compound; space group; method; calculated E_g [eV]
Sr5Cu12HgSi6Se24; C2; r2SCANh; 0.7